DFT results

Compound	Space group	Theory	Remark	Formation energy [eV/atom]
Ti-Ta-Nb-Mo compound TiTaNbMo3	Cmm2, #35	PBEsol	-	-0.1
GaB3As2BiSb	Cm	LDA	doubtful: it includes the strain energy of another functional's geometry	0.5